4H-CSi, complex of a Be substitutional on Si and O at an interstitial site, 4H polytype, charge -2, Cs symmetry, local vibrational mode: the 4th highest of 5, mostly of atoms other than the defect's O and Be, in a phonon gap; r2SCAN (remark: its lab check passed, but had no case like this); Δν_harm (¹²C→¹³C, one C at 1.87 Å from defect Be): -13.7 1/cm
2H-Se2W [P63/mmc], complex of a P substitutional on Se and H at an interstitial site, 2H polytype, at the measured lattice, charge 0, C3v symmetry, local vibrational mode: the 4th highest of 4, 2-fold degenerate; r2SCAN; H→D isotope shift of the defect's harmonic vibrational frequency: -15.8 1/cm; harmonic isotopic frequency ratio ω_H/ω_D (D substituted for the H atom of the defect): 1.043
β-N4Si3, complex of a C substitutional on Si and H at an interstitial site, charge +1, C1 symmetry, local vibrational mode: the 3rd highest of 5, shared by the defect's C and H; r2SCAN; ¹²C→¹³C isotope shift of the harmonic frequency for the defect's C atom: -6.3 1/cm; isotopic shift in harmonic frequency on replacing ¹⁴N with ¹⁵N at a site 1.00 Å from the defect's H: -4.0 1/cm
zinc-blende GeSi, complex of H at an interstitial site and H at an interstitial site, an ordered alloy, charge 0, C2v symmetry, local vibrational mode: the 4th highest of 4, mainly a rattling of the whole H2 molecule; r2SCAN; isotope shift of the harmonic frequency on replacing both H atoms of the defect with D: -183.5 1/cm; harmonic frequency ratio r = ω(H,H)/ω(D,D) for the doubly deuterated defect: 1.384
corundum (Al2O3), complex of H at an interstitial site and H at an interstitial site, charge +2, C1 symmetry, local vibrational mode: the 4th highest of 6, a bend or wag of H across its bond to O; r2SCAN; isotope shift of the harmonic frequency on replacing both H atoms of the defect with D: -324.1 1/cm; harmonic frequency ratio r = ω(H,H)/ω(D,D) for the doubly deuterated defect: 1.351; ¹⁶O → ¹⁸O isotope shift of the harmonic frequency for an O atom 0.99 Å from the defect H atom: -2.1 1/cm
monoclinic HfO2 [P21/c], C substitutional on O, charge +4, at a 3-fold site of O, C1 symmetry, local vibrational mode: the 2nd highest of 3, mainly a stretch of O-C; r2SCAN (remark: its lab check passed, but had no case like this); ¹²C→¹³C isotope shift of the harmonic frequency for the defect's C atom: -30.8 1/cm; ¹⁶O → ¹⁸O isotope shift of the harmonic frequency for an O atom 1.33 Å from the defect C atom: -17.8 1/cm
c-Si, N at an interstitial site, charge -1, C2 symmetry, local vibrational mode: the 2nd highest of 2; r2SCAN; Δω_harm (¹⁴N → ¹⁵N at the defect N): -4.0 1/cm
HfO4Zr [Pc], Si substitutional on Hf, polar orthorhombic phase, Hf and Zr in alternate (001) planes, charge 0, C1 symmetry, local vibrational mode: the 3rd highest of 3, mostly of atoms other than the defect's Si; r2SCAN (remark: its lab check passed, but had no case like this; the structure may be metastable in r2SCAN); ²⁸Si→³⁰Si isotope shift of the harmonic frequency for the defect's Si atom: -0.7 1/cm
2H-MoS2 [P63/mmc], N on S's site next to interstitial H, 2H polytype, at the measured lattice, charge 0, C3v symmetry, local vibrational mode: the 4th highest of 5, 2-fold degenerate; r2SCAN; H→D isotope shift of the defect's harmonic vibrational frequency: -39.0 1/cm; harmonic isotopic frequency ratio ω_H/ω_D (D substituted for the H atom of the defect): 1.079; Δω_harm (¹⁴N → ¹⁵N at the defect N): -14.1 1/cm
HfO4Si [I41/amd], antisite Si on the Hf sublattice, charge 0, Cs symmetry, local vibrational mode: the 4th highest of 4, mostly of atoms other than the defect's Si, in a phonon gap; r2SCAN (remark: its lab check passed, but had no case like this; the structure may be metastable in r2SCAN; may lie within the host's longitudinal optical band); ²⁸Si→³⁰Si isotope shift of the harmonic frequency for the defect's Si atom: -0.9 1/cm; ¹⁶O → ¹⁸O isotope shift of the harmonic frequency for an O atom 1.74 Å from the defect Si atom: -18.3 1/cm
B4 OZn, C substitutional on O, charge -1, Cs symmetry, local vibrational mode: the highest of 3, mainly a stretch of Zn-C; r2SCAN (remark: its lab check passed, but had no case like this); ¹²C→¹³C isotope shift of the harmonic frequency for the defect's C atom: -20.0 1/cm
wurtzite GaN [P63mc], B on Ga's site next to F on N's site, charge 0, C3v symmetry, local vibrational mode: the highest of 5; r2SCAN; isotopic shift Δν in the harmonic approximation (¹⁰B relative to ¹¹B at the B atom of the defect): 35.8 1/cm
zinc-blende AsGa, complex of antisite As on the Ga sublattice and an O substitutional on As, charge -1, Cs symmetry, local vibrational mode: the highest of 2, an asymmetric Ga-O-Ga stretch; r2SCAN (remark: may depend on the cell's size and k-points); change in harmonic vibrational frequency upon ¹⁸O labeling of the ¹⁶O atom of the defect: -32.1 1/cm
α-quartz SiO2 [P3221], C on O's site next to C on O's site, charge -1, C1 symmetry, local vibrational mode: the highest of 2, shared by the defect's C and C, in a phonon gap; r2SCAN (remark: its lab check passed, but had no case like this); ¹²C→¹³C isotope shift of the harmonic frequency with both defect C atoms substituted: -21.7 1/cm
bixbyite In2O3 [Ia-3], complex of a N substitutional on O and a missing In atom, charge +4, C1 symmetry, local vibrational mode: the 5th highest of 6 found about its light atoms, mostly of atoms other than the defect's N; r2SCAN (remark: its lab check passed, but had no case like this; further local modes may be missing); Δω_harm (¹⁴N → ¹⁵N at the defect N): -2.7 1/cm; ¹⁶O → ¹⁸O isotope shift of the harmonic frequency for an O atom 1.30 Å from the defect N atom: -20.0 1/cm
beta-Ga2O3, complex of a N substitutional on O and a missing Ga atom, charge +3, at a 4-fold site of Ga and a 3-fold site of O, C1 but nearly Cs symmetry, local vibrational mode: the 2nd highest of 3; r2SCAN (remark: its lab check passed, but had no case like this; the defect's name may not fit its relaxed structure); Δω_harm (¹⁴N → ¹⁵N at the defect N): -24.4 1/cm